DFT results

We ran r2SCAN (VASP, relaxed) on Se for Si in the film (site 8, with 6 Ti and 2 Si as neighbours) at a contact of amorphous Ti0.50Si0.50 on Si, wide sample 1 and found that its segregation energy relative to the bulk is -1.76 eV, its electron SBH shift is -0.0207 eV and its dopant-induced volume change ΔV is 1.93 Å³.
When Ge hopping along Si⁰-Si³⁺-CH2(for O) at a Si(110)/SiO2 interface, model G (entry 7: Si-Si 2.42 Å, Si-O-Si 128°) at +4.0% strain is calculated with PET-MAD (a learned potential), the form. energy w.r.t. the atom in c-Si is 1.89 eV and the E_final − E_initial for the jump is 0.415 eV.
We ran PET-MAD (a learned potential) on Si(001)/SiO2 interface model A at -3.0% strain with C migrating along NH-Si(IV)-NH around site 4 (NH substituted for both O atoms, Si-O-Si angles 126° and 162°) and found that its E_final − E_initial for the jump is 2.18 eV and its migration barrier is 3.72 eV.
When the O-decorated Ru (10-14) grain boundary (interstitial site 2 + loose substitutional site) is calculated with DFT (r2SCAN), the segregation energy per defect is -1.61 eV, the boundary energy γ is -0.0192 J/m2, the grain boundary excess volume is 0.913 Å and the specific resistance γ_R is 0.9782 fΩ m².
When silicon diffusion from Si³⁺ via O to Si⁴⁺ in model A of the Si(111)/SiO2 interface (across-type hop 1, ∠Si–O–Si = 117°) is calculated with PET-MAD (a learned potential), the form. energy w.r.t. the atom in c-Si is 3.59 eV and the migration barrier is 1.06 eV.
We ran PET-MAD (a learned potential, unrelaxed) on substitutional S on Si site 1 (2 Ti and 3 Si neighbors) in layer 1 of the a-Ti0.50(Si,Ge)0.50/Si0.5Ge0.5 interface (sample 16) and found that its segregation energy relative to the bulk is -1.50 eV.
We ran MP2 (Psi4) on H3Si-CH2CH2F (C2H4 elimination) and found that its E_a is 1.480 eV and its energy change of the reaction is -0.784 eV.
When the Si⁴⁺–(NH)_O–Si⁴⁺ hop of O in a-SiO2 (model G, across no. 21, θ(Si–O–Si) = 130°) is calculated with PET-MAD (a learned potential), the form. energy w.r.t. the atom in c-Si is 2.61 eV and the migration barrier is 1.24 eV.
When sample 7 of the Si/amorphous Ti0.50Si0.50 junction with Si replaced by C at site 11 of the film (neighbour shell of 7 Ti and 2 Si) is calculated with HSE06 (our DFT code, unrelaxed), the segregation energy relative to the bulk is -0.437 eV and the electron SBH shift is 0.00913 eV.
When a Σ3 twist (110) grain boundary in Mo with S for its roomy atom, in a 2-fold cell is calculated with PET-MAD (a learned potential), the segregation energy per defect is -0.796 eV, the boundary energy γ is 0.35 J/m2 and the grain boundary excess volume is 0.354 Å.
We ran PET-MAD (a learned potential) on a Σ3(112) GB in W with S segregated to the large-volume substitutional site and found that its segregation energy per defect is -1.34 eV and its grain boundary excess volume is 1.09 Å.
We ran a tunnelling model on r2SCAN (VASP, relaxed) on Sb for Si in plane 2 (site 4, with 4 Si as neighbours) at a contact of amorphous Pt0.50Si0.50 on Si, sample 2 and found that its decimal logarithm of the specific contact resistivity in ohm cm² is -9.17.